Computed values

compound, space group, case, method, remark, result
gas-phase dissociative ionization e⁻ + Mg(NEtMe)(OH) → Mg(NEtMe)⁺ (rearranged) + OH + 2 e⁻, -, -, B2GP-PLYP-D3(BJ)//ωB97X-D3(BJ), not checked against measurements, thermodynamic threshold energy at 0 K 11.31 eV
"Rh adatom on freestanding h-BN monolayer with a B vacancy, biaxially stretched by 4%", -, -, r2SCAN+rVV10, not checked against measurements; leaving the opening costs more, activation energy for penetration of the sheet from the site where it lands 1.52 eV
pseudomorphic Mo/Nb(100), -, -, r2SCAN+rVV10, this method missed its lab check on wetting, "ΔEf (ML 1) per atom vs. unstrained bulk metal, negative for wetting 0.42 eV; layer-resolved formation energy per atom, ML 2, relative to unstrained bulk metal 0.13 eV; layer-resolved formation energy per atom, ML 3, relative to unstrained bulk metal 0.18 eV; first-monolayer wetting energy per unit area relative to the bulk metal (negative = wetting) 0.63 J m-2; energy released per atom on forming the first monolayer from free gas-phase atoms (positive if exothermic) 5.56 eV; energy per atom to bury the first monolayer beneath the top substrate layer -0.58 eV"
α-quartz SiO2, P3221, "Nb on Si's site, charge +1, atom: O with 1 Si at 1.65 Å and 1 Nb at 1.83 Å, 1.8 Å from the defect", PBEsol ΔSCF on r2SCAN geometries, such values missed their lab check, O 1s core-level binding energy shift from the defect-free crystal 0.97 eV
Mo (molybdenum), Im-3m, "Hf solute–vacancy exchange jump into a neighboring Mo site, jump distance 2.73 Å, fractional displacement (0.5, 0.5, 0.5)", RPBE + a wind-force scattering model, the same calculation in r2SCAN missed its lab check; its sign is often wrong in transition metals, electron-wind coefficient K = Z*_wind ρ for current along the jump (negative for a push along the electron flow) 72 micro-ohm cm
"initially bare Ge(100), with buckled dimers (p(2×2)), after adsorbing 9.4 H per nm²", -, "reaction 1/2 H2(g) → H(surface), 1.28 nm² cell", HSE06//r2SCAN+rVV10, "r2SCAN+rVV10 missed its lab check on metals; a rebuilt layer, which a real surface needn't reach", mean energy of reaction for building up this coverage from zero -0.42 eV; mean differential reaction energy over the coverage step from 7.8 per nm² to this coverage 0.02 eV
interstitial H in amorphous InGaZnO4 of low density (5.53 g/cm³), -, "168-atom sample no. 8, Fermi level at the conduction band minimum, against ½H2", DD-PBE0, a learned potential made the glass; not checked against measurements, "formation energy at the most stable site in charge state +1 -0.61 eV; energy of formation at the most favourable site (charge -1, only the hydride included at -1) -0.06 eV"
dual cation-doped m-ZrO2 (P21/c) with Al on 6.25% and Ga on 6.25% of cation sites and charge-compensating vacancies on 3.12% of O sites, -, "stress-free, Zr28Al2Ga2O62 SQS supercell, one configuration", r2SCAN+rVV10, not checked against measurements; the polar phase is strongly distorted, total energy relative to the ferroelectric orthorhombic phase (Pca21) -29.7 meV per formula unit
diamond cubic Si, Fd-3m, "Co on Si's site, charge 0, spin 1/2, about C3v symmetry, nucleus: Si with 4 Si at 2.34 to 2.36 Å, 3.91 Å from the atom with the most spin, mean of 3 alike", r2SCAN on HSE06 geometries, not fully relaxed; may be spin-contaminated, net unpaired spin inside the atomic Voronoi polyhedron 0.025 electrons
NiSi (nickel monosilicide), Pnma, "gallium substituting for nickel (Ga(Ni)), element-rich limits at μi = μi(pure element) or where a vacancy formation energy reaches zero, other compounds neglected", optB86b-vdW on r2SCAN geometries, not checked against measurements, "Ga impurity formation energy in the Ni-rich limit, referenced to bulk Ga 2.68 eV; Ga impurity formation energy in the Si-rich limit, referenced to bulk Ga 1.70 eV"
H2 adsorbed on Ru(0001) precovered with 3.9 C2H5 per nm², -, 1.02 nm² cell, RPBE//rev-vdW-DF2, the same calculation in rev-vdW-DF2 missed its lab check on clean surfaces; an adsorbed state may be short-lived; it may split as it lands, coverage-induced change in adsorption energy from the clean surface (positive if weaker) 0.08 eV
a shorted capacitor of wurtzite Al0.67Sc0.33N (0001) between Ru(0001) electrodes, -, "8 cation planes thick, ordered alloy with zigzag chains of the rarer cation, hcp Ru strained to fit the film, abrupt single-domain model", PBEsol on r2SCAN+rVV10 geometries, the same calculation in HSE06 missed its lab check, Φn (P pointing away from the interface) 1.16 eV; electron injection barrier at the electrode to which the polarization points 1.46 eV; Schottky barrier for holes ΦBp (P away from the contact) 1.70 eV; hole Schottky barrier height with polarization pointing toward the interface 1.39 eV
elementary step SiFCH3* → CH3* + SiF* on Si-terminated IrSi(011) (b < a < c setting), -, -, RPBE//rev-vdW-DF2, not checked against measurements, ΔE of reaction with adsorbates at infinite separation -0.02 eV
"indium gallium oxide (amorphous, 2 In per 1 Ga)", -, "In atom (neighbours O at 2.11, 2.19, 2.21, 2.23, 2.25, 2.28 and 2.51 Å; nearest metal Ga at 3.02 Å; 3.18 Å from the defect) at interstitial H (charge 0; as H on metal; nearest metals In at 2.1 Å, Ga at 2.7 Å, In at 2.8 Å, In at 3.2 Å and Ga at 3.2 Å)", LAK on r2SCAN geometries, a learned potential made the glass; the structure isn't a minimum in HSE06; the isotropic part lacks core polarization; this form is never the stable one in HSE06, isotropic hyperfine constant A_iso of ¹¹⁵In -38.6 MHz; ¹¹⁵In hyperfine interaction along the principal axis of weakest coupling -37.6 MHz; ¹¹⁵In HFCC (intermediate-magnitude principal component) -38.4 MHz; largest-magnitude principal value of the ¹¹⁵In hyperfine tensor -39.8 MHz
isolated neutral Kr–Ba atom pair, -, "lowest electronic state found, relative to the separated-atom limit", scalar-relativistic PBE0, not checked against measurements, interaction energy at a separation of 1.4 Å 66.50 eV; interaction energy at a separation of 1.5 Å 48.32 eV; interaction energy at a separation of 1.6 Å 34.91 eV; interaction energy at a separation of 1.8 Å 18.24 eV; interaction energy at a separation of 2 Å 9.574 eV; interaction energy at a separation of 2.2 Å 4.990 eV
HfO2 (hafnia), Pca2_1, "iridium substituting for hafnium (Ir(Hf)), at the chemical-potential limit giving the lowest formation energy, Δμ(Ir) = -0.66 eV, Δμ(Hf) = -9.15 eV (elemental references)", r2SCAN with HSE06 band edges, not checked against measurements, E_form at the VBM (q = +3) -1.37 eV; E_form at the VBM (q = +2) -0.97 eV; E_form at the VBM (q = +1) 0.19 eV; E_form at the VBM (q = 0) 1.97 eV; E_form at the VBM (q = -1) 4.60 eV; E_form at the VBM (q = -2) 8.80 eV
"atomically smooth, adsorbate-free Ni-terminated NiAl(111) with the CsCl structure", -, minimal surface repeat unit, LAK + Boltzmann transport, the same calculation in r2SCAN missed its lab check on pure metals, "diffuse scattering fraction 1 - p (0 for specular scattering) 0.802; one surface's contribution to (ρ − ρ0)d in a thick film 12.73 μΩ cm nm; diffuse scattering fraction 1 - p before relaxation (0 for specular scattering) 0.807; slope of film resistivity versus inverse thickness per surface, thick-film limit, if surface scattering were fully diffuse 15.86 μΩ cm nm"
hydrolysis of the Si–C bond in Si(OH)3-CH2SiH3 (a cluster model of SiC or SiCO) by water in aqueous solution, -, "adduct-free direct route in pure H₂O, 2 explicit waters in addition to the reactants", PBE0-D3(BJ)/SMD//B3LYP-D4, this method missed its lab check; the change with temperature is unreliable, log10 of the Eyring rate constant per bond (s⁻¹) in pure water at 80 °C -15.6; log10 of the Eyring rate constant per bond (s⁻¹) in pure water at 160 °C -12.1
substitutional S at the Co site 0.9 Å below the Co/Si-terminated CoSi(100) surface, -, S moves off-site on relaxation, rev-vdW-DF2, "metastable, as the impurity lies lower away from the site", height of S relative to the top atomic plane of the clean surface 1.03 Å; off-site displacement of S 1.98 Å; distance between S and the closest Si atom 2.16 Å; distance between S and the closest Co atom 2.41 Å; Bader charge on S -0.83 e; maximum relaxation distance of any host atom 0.27 Å
amorphous Al2O3 with 7.2 OH/nm², -, "Mo(CO)6 adsorbed on a full inhibitor layer of aniline (bound by aniline + OH* → C6H6N* + H2O; 4.5 per nm²), lateral cell area: 1.11 nm²", r2SCAN+rVV10, one patch of a glass that a learned potential made; the slab has a lower form, shortest distance from the molecule's O to an inhibitor's H 2.48 Å; z-position of the precursor Mo relative to the top heavy atom of the undisturbed layer 3.4 Å; Bader net charge of the adsorbate -0.02 e
CpH adsorbed on bare Ir(111), -, "coverage 0.98 per nm², intact", r2SCAN+rVV10, -, net Bader charge of the adsorbate -0.13 e; adsorbate-induced work function change -1.00 eV
β-Si3N4(0001) with 6.0 NH2 and 6.0 NH per nm², -, "C atom (in C4H10Ga; bonded to 2 H, C and Ga; one of 2 alike) of the adsorbed product of the step N-H* + GaEt3 → N-GaEt2* + C2H6, coverage 0.67 per nm²", r2SCAN ΔSCF on r2SCAN+rVV10 geometries, not checked against measurements; the product may have lower forms, "core-level C 1s binding-energy shift (relative to C bonded to 2 H, C and Ga in gaseous GaEt3) -2.23 eV; initial-state part of the C 1s shift (relative to C bonded to 2 H, C and Ga in gaseous GaEt3) -1.06 eV; final-state (screening) part of the C 1s shift (relative to C bonded to 2 H, C and Ga in gaseous GaEt3) -1.17 eV"
gaseous FeBr2⁺, -, "sextet, cation of: iron dibromide", ωB97M-V//ωB97X-D3(BJ), "the quartet is spin-contaminated, so the true gap may differ much", electronic energy gap (quartet minus sextet) 0.50 eV
one Mn atom on free-standing monolayer 1H-MoTe2 with one Te vacancy in the upper face, -, -, RPBE on r2SCAN+rVV10 geometries, the same calculation in r2SCAN+rVV10 missed its lab check; the path didn't fully converge, "saddle-point energy for passing through, measured from the free-atom limit -1.39 eV; saddle-point energy for permeation through the sheet, relative to an adatom on the pristine sheet -1.22 eV"